TmHg [Pm-3m] | DFT-r2SCAN | scattering efficiency of the strongest Raman line 0 ×10⁻⁹ per cm per sr | Raman efficiency summed over all modes 0 ×10⁻⁹ per cm per sr
YRh2PtB [P4/mmm] | DFT-r2SCAN | scattering efficiency of the strongest Raman line 0 ×10⁻⁹ per cm per sr | Raman efficiency summed over all modes 0 ×10⁻⁹ per cm per sr
Sc3GaO [Pm-3m] | DFT-r2SCAN | scattering efficiency of the strongest Raman line 0 ×10⁻⁹ per cm per sr | Raman efficiency summed over all modes 0 ×10⁻⁹ per cm per sr
TmRh3C [Pm-3m] | DFT-r2SCAN | scattering efficiency of the strongest Raman line 0 ×10⁻⁹ per cm per sr | Raman efficiency summed over all modes 0 ×10⁻⁹ per cm per sr
VCo3 [Pm-3m] | DFT-r2SCAN | scattering efficiency of the strongest Raman line 0 ×10⁻⁹ per cm per sr | Raman efficiency summed over all modes 0 ×10⁻⁹ per cm per sr
Al3TiN4 [Pm-3m] | DFT-r2SCAN | scattering efficiency of the strongest Raman line 0 ×10⁻⁹ per cm per sr | Raman efficiency summed over all modes 0 ×10⁻⁹ per cm per sr
ordered W0.5Mo0.5 [Cmmm] | DFT-r2SCAN | scattering efficiency of the strongest Raman line 0 ×10⁻⁹ per cm per sr | Raman efficiency summed over all modes 0 ×10⁻⁹ per cm per sr
L12 MnPt3 [Pm-3m] | DFT-r2SCAN | scattering efficiency of the strongest Raman line 0 ×10⁻⁹ per cm per sr | Raman efficiency summed over all modes 0 ×10⁻⁹ per cm per sr
strontium molybdate(IV) [P4/mmm] | r2SCAN+U | scattering efficiency of the strongest Raman line 0 ×10⁻⁹ per cm per sr | Raman efficiency summed over all modes 0 ×10⁻⁹ per cm per sr
ScF3 [Pm-3m] | DFT-r2SCAN | scattering efficiency of the strongest Raman line 0 ×10⁻⁹ per cm per sr | Raman efficiency summed over all modes 0 ×10⁻⁹ per cm per sr | orientationally averaged clamped-ion permittivity 2.12
rock-salt yttrium monoselenide [Fm-3m] | DFT-r2SCAN | scattering efficiency of the strongest Raman line 0 ×10⁻⁹ per cm per sr | Raman efficiency summed over all modes 0 ×10⁻⁹ per cm per sr
TaO [Pm-3m] | DFT-r2SCAN | scattering efficiency of the strongest Raman line 0 ×10⁻⁹ per cm per sr | Raman efficiency summed over all modes 0 ×10⁻⁹ per cm per sr
L12 Mn3Rh [Pm-3m] | DFT-r2SCAN | scattering efficiency of the strongest Raman line 0 ×10⁻⁹ per cm per sr | Raman efficiency summed over all modes 0 ×10⁻⁹ per cm per sr
Fe7Ir [Im-3m] | DFT-r2SCAN | scattering efficiency of the strongest Raman line 0 ×10⁻⁹ per cm per sr | Raman efficiency summed over all modes 0 ×10⁻⁹ per cm per sr
rock-salt silver fluoride | DFT-r2SCAN | scattering efficiency of the strongest Raman line 0 ×10⁻⁹ per cm per sr | Raman efficiency summed over all modes 0 ×10⁻⁹ per cm per sr
LaGaO3 [Pm-3m] | DFT-r2SCAN | scattering efficiency of the strongest Raman line 0 ×10⁻⁹ per cm per sr | Raman efficiency summed over all modes 0 ×10⁻⁹ per cm per sr | orientationally averaged clamped-ion permittivity 4.78